r2SCAN+rVV10 predicts that LaSBr (space group R-3m, #166) has a net spin moment of 0.00 μ_B/atom.
PBEsol predicts that In2O3: In2O3 with 1 N and 2 H added, in charge state −1, structure 80c711 has an E − E_start of -2.60 eV.